hexagonal Be3 Pd2 Zr1(20-21) in P6/mmm was studied in r²SCAN+rVV10, where its vacuum work function equals 4.21 eV. Within PBEsol, tetragonal Nb2 Re3 Ta2(110) in I4/mmm is found to have a vacuum work function of 4.69 eV. The (110) surface of HfNb2C3 in P4/nmm was studied in r2SCAN, where its vacuum work function equals 3.58 eV. Within r2SCAN, monoclinic Ni5 Si3(311) in C2/c (treated as non-magnetic) is found to have a vacuum work function of 4.97 eV. Within r2SCAN, the (311) surface of LiRu2Si in Fm-3m is found to have a vacuum work function of 3.44 eV. Within r2SCAN, cubic perovskite SrVO3(110) is found to have a vacuum work function of 4.12 eV. The (10-10) surface of HfNb3C4 in P-3m1 was studied in r2SCAN, where its vacuum work function equals 3.45 eV. The (111) surface of Nb2ReO3 in P4/mmm was studied in r2SCAN, where its vacuum work function equals 4.25 eV. Within r2SCAN, monoclinic Al5 Cu4 Ni1(51-1) in C2/m (treated as non-magnetic) is found to have a vacuum work function of 4.67 eV. orthorhombic Ho1 Sc1 Zn1(210) in Pnma was studied in PBEsol, where its vacuum work function equals 3.65 eV. The (311) surface of Zr9S in Fddd was studied in r2SCAN, where its vacuum work function equals 3.52 eV. Within PBEsol, rhombohedral V3 W1(10-11) in R-3m is found to have a vacuum work function of 4.43 eV. Within r²SCAN+rVV10, orthorhombic Ge1 Nb1 Rh1(101) in Pnma is found to have a vacuum work function of 4.26 eV. Within r2SCAN, tetragonal Mo5 Rh2 Ti3(111) in P4/mmm is found to have a vacuum work function of 4.27 eV. Within PBEsol, C15 ZrV2(211) in Fd-3m is found to have a vacuum work function of 3.80 eV. trigonal Cu1 Pd3 Zn5(0001) in P-31m was studied in r2SCAN, where its vacuum work function equals 4.41 eV. orthorhombic B2 Tc1 Y1(100) in Pnma was studied in r2SCAN, where its vacuum work function equals 3.72 eV. Within r2SCAN, tetragonal Al5 Si1 Zr2(112) in P-4m2 is found to have a vacuum work function of 3.99 eV. tetragonal Ca1 Co4(110) in I4/mmm was studied in r2SCAN, where its vacuum work function equals 4.00 eV. Within r2SCAN, orthorhombic B6 Cr1 Nd1 Zr1(311) in Pbam is found to have a vacuum work function of 3.77 eV. monoclinic Nb2 Pd1 Te6(001) in C2/m was studied in r2SCAN, where its vacuum work function equals 5.04 eV. The (010) surface of Ac2Te3S2 in Cmcm was studied in r2SCAN, where its vacuum work function equals 4.97 eV. Within PBEsol, cubic Ge1 Li1 Zn1(210) in F-43m is found to have a vacuum work function of 3.82 eV. The (111) surface of ThCu5Sn in Pnma was studied in r²SCAN+rVV10, where its vacuum work function equals 3.39 eV. Within r²SCAN+rVV10, the (311) surface of Sc2TcAl in Fm-3m is found to have a vacuum work function of 3.62 eV. tetragonal Ca1 Co2 Ni2(101) in I4/mmm was studied in r2SCAN, where its vacuum work function equals 3.05 eV. hexagonal C2 N1 Ta3(10-12) in P63/mmc was studied in r2SCAN, where its vacuum work function equals 3.66 eV. The (001) surface of Zr2CuSb3 in P-4m2 was studied in r2SCAN, where its vacuum work function equals 4.66 eV. Within r2SCAN, monoclinic Al8 Ge1 Sc3(001) in C2/m is found to have a vacuum work function of 4.34 eV. Within r2SCAN, cubic H6 K1 Ni2 Sr1(211) in Fm-3m is found to have a vacuum work function of 2.61 eV. Within r²SCAN+rVV10, tetragonal Al2 Mg1 Sc1(101) in P4/mmm is found to have a vacuum work function of 3.73 eV. The (170) surface of WAlB in Cmcm was studied in r2SCAN, where its vacuum work function equals 4.43 eV.